Simulation summary

orthorhombic Cl1 Ga1 (space group Cmcm, orthorhombic) (+1.6% strain along [001], no Poisson relaxation) was studied in PET-OMat-S+D3(BJ) (machine-learned potential) (remark: doubtful: it relaxed to a cell whose proportions differ from the given one's by over 8%; without LO-TO splitting), where its top optical phonon equals 306 cm⁻¹. Within DFT (r2SCAN), monoclinic Co1 In1 Mg2 Zn2 (space group C2/m, monoclinic) (remark: without LO-TO splitting) is found to have a top optical phonon of 286 cm⁻¹. tetragonal Al1 Cu1 Se4 Si1 (space group I$\bar{4}$, tetragonal) was studied in PET-MAD-S 1.6 (machine-learned potential) (remark: without LO-TO splitting), where its top optical phonon equals 411 cm⁻¹. tetragonal Ag2 Au1 Zr1 (space group I4/mmm, tetragonal) was studied in DFT-PBEsol (remark: without LO-TO splitting), where its top optical phonon equals 195 cm⁻¹.